cubic Y2O3 (Ia-3, No. 206), O_{i}, net spin 1 μB at charge -1 and 0 μB at charge -2
functional: HISS
remark: one charge is never the lowest (negative U); the host also self-traps holes; such values missed their lab check
photon energy of vertical emission on hole capture at charge -2, if radiative: 0.70 eV
vertical optical transition energy for hole ionization at q = -1: 3.97 eV

ZnTe, F_{Te}, charge +1, F relaxed off the site, no free-carrier scattering, 1e20 defects/cm³
functional: HSE06 (partly with r2SCAN force constants) + T-matrix and Boltzmann transport
remark: the same calculation in r2SCAN missed its lab check on dopants that give free carriers; the defect's scattering is probably a little low
suppression of the phonon thermal conductivity at 300 K: 62 %
thermal resistivity increment ΔW (300 K): 91 m K/kW

hydroxyl-covered monoclinic HfO2(001) with a bridging OH density of 7.6 × 10¹⁴ cm⁻², N atom (in C8H25N4Sn; bonded to 2 C and Sn; accepting an H bond from O) of reacted Sn(NMe2)4 (turned into C8H25N4Sn (with H from the slab, on Hf and O)), coverage 0.95 per nm²
functional: r2SCAN+rVV10
remark: other products may be lower
smallest bonded N–C distance: 1.45 Å
length of the longest nitrogen–carbon bond: 1.46 Å
nitrogen–tin bond length: 2.10 Å
H-to-acceptor distance in the hydrogen bond received from oxygen: 1.95 Å
perpendicular height above the outermost heavy atom of the adsorbate-free substrate: 2.5 Å

otherwise clean Si(001)-2×1, strained by +3.0% in its plane, reaction SiH2Cl* → SiH2* + Cl* (decomposition of an adsorbed fragment; the group's Cl moves to a surface Si atom that is three or more bonds from its site, and its Si atom bonds to a surface Si atom that is two bonds from its site) at the two atoms of one dimer (Si-SiH2Cl and Si-Cl), 2.51 nm² cell
functional: RPBE//r2SCAN+rVV10
remark: r2SCAN+rVV10 missed its lab check on barriers; a bare dimer is flat rather than buckled in some state; on this stretched face a flat dimer may be lower; the path was followed in a higher electronic state; the reference surface relaxed to a lower form
Ea: 0.87 eV

β-Ga2O3, Ca_{Ga}-Si_{Ga} associate, charge +1, spin 1/2, on the Ga site with 4 O at a mean 1.84 Å and the Ga site with 6 O at a mean 2.00 Å, about C1 symmetry, nucleus: O with 2 Ga at 1.91 to 2.06 Å and 1 Ca at 2.32 Å, with the most spin
functional: HSE06 hybrid DFT
atomic p spin population ρp (PAW sphere): 0.681 electrons

As vacancy near the Al2O3/Ga-terminated GaAs(001) interface, 1.7 Å into the GaAs from interface 1, the upper cation-terminated (001) face of GaAs against Al2O3, at a site bonded to 4 Ga
functional: HSE06 hybrid DFT
remark: one site in one model; a metastable level; the defect moves or rebonds away from this site; includes a wider rearrangement of the stack; not converged with the cell's size; this method missed its lab check; includes rebonding
vertical CTL from q = 0 to q = -1 with respect to the GaAs VBM: 1.32 eV
reorganization energy in the final charge state, q = 0 → -1: 0.41 eV
vertical CTL from q = -1 to q = 0 with respect to the GaAs VBM: 0.29 eV
reorganization energy in the final charge state, q = -1 → 0: 0.62 eV
mass-weighted displacement ΔQ between charge states 0 and -1: 40.7 amu^½ Å

regular Si-O bond near the SiO2/Si(001) interface, 0.5 Å into the Si from interface 1, total charge 0, reaction: Si-O + H2 → Si-H + H-O
functional: HSE06 hybrid DFT
remark: one path at one site in one model; not checked against measurements
energy of the initial state with respect to the neutral site plus free H2: 0.16 eV
apparent activation energy relative to the separated neutral site and gas-phase H2: 2.22 eV
final-state energy relative to the isolated neutral site and gas-phase H2: 1.13 eV

Si3N4/GaN structure with polar interfaces, N atom (bonded to 4 Ga at 1.94 to 2.08 Å; 3.1 Å from the defect's centre; 6.0 Å into the GaN from the interface at the N face (000-1) of GaN) at an N vacancy (charge -1; 6.0 Å into the GaN from the interface at the N face (000-1) of GaN) in a stack
functional: r2SCAN ΔSCF on HSE06 geometries
remark: atoms' shifts narrowly missed their lab check; one small model of the interface
ΔBE (N 1s, same atom, with defect minus without): -0.46 eV

amorphous In-Ga-Zn oxide (In:Ga:Zn = 1:4:1), O atom (bonded to 2 Ga and 1 Zn at 1.86 to 2.00 Å), defect-free, quenched sample 6
functional: HSE06 on r2SCAN geometries
remark: such values missed their lab check; a learned potential made the glass
C_Q (e²qQ/h) of ¹⁷O: 5.18 MHz

CH3OH(ads) → CH3O(ads) + H(ads) on acetylacetonate-covered Ir(111) (3.1 ligands/nm²), 1.61 nm² cell, acac: acetylacetonate
functional: rev-vdW-DF2
remark: the layer has a lower arrangement that the search missed; the layer rearranges into a higher form than its reference, and a lower one may exist; the search may have missed a lower arrangement of the layer
transition-state O–H bond length for the bond being broken: 1.35 Å
modulus of the imaginary harmonic frequency of the transition structure on a rigid slab: 1085 1/cm
net Bader charge on the adsorbate in the activated complex: -0.26 e
ZPE correction to the forward barrier: -0.20 eV

planar-constrained hexagonal h-BeO with 41.7% of the cations replaced by Zn, stress-free, one quasi-random Be28Zn20O48 cell
functional: GGA-PBEsol
remark: not checked against measurements
lattice parameter a: 3.001 Å
c-axis lattice constant: 4.682 Å

ZnSe (F-43m) at a substitutional P doping level of 3.4×10²⁰ cm⁻³ (Se-site dopant fraction x = 1.56%), periodic array of neutral dopants, at the undoped r2SCAN lattice, no spin-orbit coupling
functional: r2SCAN meta-GGA
remark: not checked against measurements
E_VBM − EF: 0.081 eV
conduction band minimum relative to the Fermi level: 1.877 eV

Ba,Ta co-doped antipolar orthorhombic Pbca Hf0.5Zr0.5O2 with 3.12% Ba and 6.25% Ta on the cation sites, stress-free, one quasi-random Zr15Hf14Ta2BaO64 cell
functional: DFT-LDA
remark: not checked against measurements
min(apc, bpc, cpc): 4.982 Å
median of the three pseudocubic lattice parameters: 5.033 Å
pseudocubic long-axis length: 5.209 Å

thermal ALD of CuAl on Al/Cu-terminated η2-CuAl(001) (axes b < c < a) from Cu(dmap)2, then Al(CH3)3, then H2, doses: 10 Pa for 2 s then 100 Pa for 10 s then 100 Pa for 10 s, with 5 s purges, dmap: 1-dimethylamino-2-propoxide
functional: a mean-field microkinetic model on optB88-vdW//rev-vdW-DF2 (worse than guessing on published processes)
remark: this model missed its lab check; growth from the precursor alone may be false; the precursor already loosens a ligand as it lands; the model has no sink for the precursor's carbon, so any that stays limits growth; saturation is unsure, as dense layers rebuild the surface; unlimited, CVD-like growth from an endless supply of gas, off the film's composition, with solid C favoured; the amount may depend on the film's assumed reach
net growth per cycle (GPC) of Al at 400 °C: 180 atoms/nm²
net growth per cycle (GPC) of Cu at 400 °C: 860 atoms/nm²

reaction Cu(C2H5)* + H* → Cu* + C2H6* on Al/Cu-terminated θ-CuAl2(101)
functional: RPBE//rev-vdW-DF2
activation energy Ea (reference: reactants adsorbed separately): 1.00 eV

formation of CHCHCHCHCH(ad) from an adsorbed Cp ligand on (111)-oriented copper
functional: harmonic transition-state theory on rev-vdW-DF2
remark: this method missed its lab check on barriers
log10(kf/s⁻¹) at 200 °C: -7.5
log10(kf/s⁻¹) at 300 °C: -4.0
log10(kf/s⁻¹) at 400 °C: -1.6
lg(k_rev/s⁻¹) at 300 °C: 9.2

atomic H adsorbed on Al/Ni-terminated NiAl(110) precovered with 1.2 iPr-amd per nm², 1.64 nm² cell, iPr-amd: N,N'-diisopropylacetamidinate
functional: rev-vdW-DF2
remark: this method missed its lab check on clean surfaces
reaction energy of formation from gaseous H2: -0.37 eV

CH3 adsorbed on Si-terminated CoSi2(111) precovered with 0.7 iPr-dad per nm², 1.49 nm² cell, iPr-dad: 1,4-diisopropyl-1,4-diazabutadiene
functional: rev-vdW-DF2
remark: this method missed its lab check on clean surfaces
E_ads (negative if bound): -2.36 eV

Si0.5Ge0.5(100) surface with OH bound to the Si atom and H to the Ge atom of each dimer, on alternating sides of the row, N atom (in C8H25N4Zr; bonded to H, 2 C and Zr) of reacted Zr(NMe2)4 (turned into C8H25N4Zr (with H from the slab, on O)), coverage 0.82 per nm²
functional: HSE06 ΔSCF on r2SCAN+rVV10 geometries
remark: not checked against measurements; one random arrangement of the alloy; other products may be lower
N 1s CLS (reference: N coordinated to 2 C and 1 Zr in a free Zr(NMe2)4 molecule): 1.51 eV

amorphous InGaZnO4 (cooled at 270 K/ps), O atom (neighbours Zn at 1.93 Å (which has 4 O), In at 2.06 Å (5 O), In at 2.13 Å (6 O)), defect-free, quenched sample 6, 1 eV broadening, energy scale calibrated to ZnO's measured peak
functional: LAK with a full core hole on r2SCAN geometries
remark: not checked against measurements; a learned potential made the glass
O K-edge absorption cross section at the 1st of 2 peaks: 0.93 Mb
oxygen K-edge photoabsorption cross section at peak 2 of 2: 0.68 Mb

single magnesium adatom on a bare TiC(100) surface
functional: transition-state theory on RPBE with r2SCAN+rVV10's prefactor
remark: the same calculation in r2SCAN+rVV10 missed its lab check on barriers
single-path hopping rate in the most favourable direction at 25 °C: 6.4e+08 s⁻¹
single-path hopping rate in the most favourable direction at 100 °C: 3.1e+09 s⁻¹
single-path hopping rate in the most favourable direction at 250 °C: 1.9e+10 s⁻¹
single-path hopping rate in the most favourable direction at 400 °C: 5.2e+10 s⁻¹

substitutional nitrogen (N_O) with additional fluorine near the a-SiO2/a-InGaZnO4 heterointerface, 6.5 Å into the amorphous InGaZnO4 from interface 1
functional: HSE06 hybrid DFT
remark: one site in one model; its depth differs with its charge
total spin magnetization in charge state 0: 0.00 Bohr magnetons

H/Ge(110) surface, H-covered everywhere but the reaction site, reaction Si2Cl6(g) → Si2Cl5* + Cl* (dissociative adsorption) at two bonded surface atoms (bare Ge and bare Ge), 1.36 nm² cell
functional: r2SCAN+rVV10
zero-point vibrational energy (ZPVE) correction to the barrier height, measured from the adsorbed state: 0.00 eV
zero-point correction to ETS, with the separated reactants as the zero of energy: 0.01 eV
ZPE shift of the initial-state adsorption energy (before reaction): 0.01 eV
zero-point energy correction to the reaction energy from the separated reactants to the product: 0.03 eV

N(Al)2(Ga) dangling-bond defect near the interfaces of SiO2 with the polar faces of Al0.25Ga0.75N, 0.8 Å into the Al0.25Ga0.75N from interface 2, the N face, (000-1), of Al0.25Ga0.75N against SiO2, total charge 0, reaction: N-H + H′2 → N-H′ + HH′
functional: HISS
remark: one path at one site in one model; not checked against measurements
E(initial) w.r.t. isolated passivated site (q = 0) + gas-phase H2: 0.57 eV
energy of the transition state with respect to a lone neutral passivated site and a free H2 molecule: 2.32 eV
energy of the reaction end point, taking the isolated charge-neutral passivated site plus H2(g) as zero: 0.57 eV

a free-standing (001) film of 6 cation layers cut from monoclinic (P21/c) ZrO2, 2×1 cell, bare, doped with 2 Ga for Zr and 1 O vacancy per 54 Å² cell, dopants in the second cation layer
functional: r2SCAN+rVV10
remark: not checked against measurements; the doped film is only metastable
mean change on doping in the bond vectors of cation layer 1, counted from the face near the dopants: 0.31 Å
mean change on doping in the bond vectors of cation layer 2, counted from the face near the dopants: 0.65 Å
mean change on doping in the bond vectors of cation layer 3, counted from the face near the dopants: 0.33 Å
mean change on doping in the bond vectors of cation layer 4, counted from the face near the dopants: 0.08 Å
mean change on doping in the bond vectors of cation layer 5, counted from the face near the dopants: 0.04 Å
mean change on doping in the bond vectors of cation layer 6, counted from the face near the dopants: 0.03 Å

the aqueous oxidation of the Si-H bond of Si(SiH3)2(OH)-H (a cluster model of silicon) by H2O2 with HCl, 3 further explicit waters, etchant at 1 mol/L, its parts already together, multistep oxidation
functional: PBE0-D3(BJ)/SMD//B3LYP-D4
remark: this method missed its lab check
free energy of the pre-reaction complex with respect to the isolated reactants at 25 °C: 15.7 kJ/mol
Gibbs energy of activation for TS1 measured from the separated reactants (Si-O formation and H transfer, 25 °C): 45.0 kJ/mol
free-energy difference at 25 °C (first intermediate, an adduct, minus separated reactants): 47.2 kJ/mol
relative free energy of the second transition structure (H transfer) at 25 °C, with the sum of the isolated reactants set to zero: 50.8 kJ/mol
ΔG(IM2) relative to isolated reactants (adduct, T = 25 °C): 46.0 kJ/mol
Gibbs energy of the third transition state relative to the separated reactants (H-O forms, Si-H breaks, O-O breaks and 3 H transfers, 25 °C): 96.0 kJ/mol

HfZrO4 (Pc, No. 7), C_{O}-Ta_{Hf} associate, an ordered alloy, in its lowest form at each charge
functional: r2SCAN meta-GGA
remark: not checked against measurements
lowest principal value of the defect elastic dipole, q = +3, Fermi energy at the valence-band maximum (expansion positive): 0.2 eV
elastic dipole P_mid (intermediate eigenvalue, positive for outward expansion of the crystal), charge +3, EF = VBM: 7.5 eV
maximum principal elastic dipole, charge +3, EF − E_VBM = 0 (positive for expansion): 10.2 eV

monoclinic ZrO2, Ga_{Zr}, net spin 2 μB at charge +1 and 1 μB at charge 0, in a metastable form at charge +1
functional: DD-r2SCAN
remark: the same atoms are lower as another defect; the host itself traps this carrier about as well
(0/1+) level relative to the valence band maximum: 0.82 eV
(0/1+) level's depth below the conduction band minimum: 5.19 eV

freestanding AlN thin film with (0001) orientation and 7 cation layers derived from the wurtzite structure (P63mc), 2×2 cell, with 3 × (OH⁻ added on the positive face and H⁺ added on the negative face), doped with 1 Y for Al per 33 Å² cell, dopants in the outermost cation layer at the polarization's negative face
functional: r2SCAN on r2SCAN+rVV10 geometries
remark: the same calculation in r2SCAN+rVV10 missed its lab check; includes a lasting rearrangement of the host
dopant segregation energy E_seg referenced to the film's middle layers (negative when segregation is favoured): -0.134 eV per Y

monoclinic Al7BN8 (Cm, No. 8), Li_{Al}, an ordered alloy, on the 4b site with 4 N neighbours at a mean 1.90 Å, in the growth that favours it most, with chemical potentials relative to the elements of -0.66 eV for Li and -2.23 eV for Al
functional: r2SCAN with HSE06 band edges
remark: the host itself is unstable; the chemical potentials are unsure; not checked against measurements
E_form at the VBM (q = +1): 1.44 eV

amorphous InGaZnO_x (In/Ga/Zn molar ratio 2/1/2), In atom (bonded to 5 O at 2.03 to 2.53 Å), defect-free, quenched sample 7
functional: HSE06 on r2SCAN geometries
remark: such values missed their lab check, which had only other elements; a learned potential made the glass
¹¹⁵In nuclear quadrupole coupling constant (C_Q): -210 MHz

the reaction CH3OH* → CH3* + OH* on Ru(0001) precovered with 1.9 (MeCp) per nm², 1.59 nm² cell
functional: r2SCAN+rVV10//rev-vdW-DF2
remark: the same calculation in rev-vdW-DF2 missed its lab check on clean surfaces' barriers
activation energy (Ea) relative to the adsorbed reactant state: 1.42 eV
ETS − E(separately adsorbed products): 2.54 eV
apparent activation barrier, referenced to the gas-phase reactant: 0.71 eV